| Compound | Symmetry | System | observed | Method | Remark | Result |
|---|---|---|---|---|---|---|
| AlB3Sb2As2 | Cm | - | - | r2SCAN | - | lattice constant a 12.28 Å; lattice constant b 3.675 Å; lattice constant c 6.558 Å; density 5.154 g/cm³; mean distance to the nearest neighbour 2.197 Å; β of the conventional cell 99.64 ° |
| TiNiGe | Pnma, orthorhombic | (001) biaxial strain, ε = +1.5% | - | PBEsol | - | energy relative to the unstrained cell 5.540 meV/atom; mean in-plane stress, positive in tension 4.262 GPa |
| LaPt5P | P4/mmm, tetragonal | - | - | PET-OMat-S (machine-learned potential) | - | volume 17.6 Å³ per atom |
| Al4GeO8 | C2/m, monoclinic | -1% strain applied along the [100] axis | unstrained Al4GeO8 (phase not stated): density 3.63 g/cm³ | r2SCAN | - | lattice constant a 11.61 Å; lattice constant b 2.918 Å; lattice constant c 9.139 Å; density 4.008 g/cm³; mean distance to the nearest neighbour 1.793 Å; shortest distance from Al to its first shell of neighbours 1.741 Å |
| Cs2AgBiCl6 double perovskite | Fm-3m | -2.4% biaxial strain in the (001) plane, other dimensions held | - | r2SCAN+D3(BJ)-ATM | - | static permittivity 9.6 |
| Ge2N2S | I4/mmm, tetragonal | - | - | PET-OMAD-S (machine-learned potential) | - | lowest optical phonon at the zone centre (negative if imaginary) -195.7 cm⁻¹ |
| MgCdSe2 | Pmn21, orthorhombic | - | - | SCAN+rVV10 | - | energy of formation -0.97 eV per atom |
| MgNiTh2N4 | Pmm2, orthorhombic | - | - | MACE-MPA-0 (machine-learned potential) | doubtful: it relaxed to a cell whose proportions differ from the given one's by over 8% | lowest optical phonon at the zone centre (negative if imaginary) -110.8 cm⁻¹ |
| SbAsP6 | R3 | - | - | r2SCAN+D4 | - | mean electron mass 0.74 electron masses |
| CaZn2In | Fm-3m, cubic | - | - | PBEsol | - | Drude plasma energy (mean over directions) 6.752 eV; resistivity times mean free path, ρλ (mean over directions) 11.89 10⁻¹⁶ Ω m²; Poisson's ratio (Hill average) 0.290; longitudinal speed of sound in a polycrystal 3.771 km/s; transverse speed of sound in a polycrystal 2.050 km/s; elastic Debye temperature 252.0 K |
| Ba2CoGa | R3m, rhombohedral | - | - | r2SCAN+rVV10 | - | volume 34.5 Å³ per atom |
| Pt2Si | I4/mmm | +1% uniaxial strain along [001] | - | HSE06 | - | computed band gap 0.00 eV |
| NbSe2 | R-3m, rhombohedral | - | - | PBEsol+DMFT | - | largest lasting moment of a d shell in the paramagnet 0.201 μB; largest instantaneous moment of a d shell 1.714 μB; mass enhancement of the quasiparticles 1.140 |
| As4S5 | P21/m, monoclinic | at a pressure of 1 GPa | - | HSE06+D3(BJ) | without LO-TO splitting | top optical phonon 405 cm⁻¹ |
| Zr2RuRh | Fm-3m, cubic | - | - | SG4 | - | volume 17.1 Å³ per atom |
| ZrAuAl5 | P4/mmm, tetragonal | - | - | r2SCAN-L | - | density of states within about 0.2 eV of the Fermi level 0.405 states/eV per atom |